Ru segregated at the Σ5 (310)[001] symmetric tilt grain boundary in bcc Mo, solute at the most compressed Mo site of the GB, 1 atom per 0.78 nm² / DFT-r2SCAN (remark: this method missed its lab check) / segregation energy relative to a substitutional site in bulk Mo (negative = favorable segregation) -0.05 eV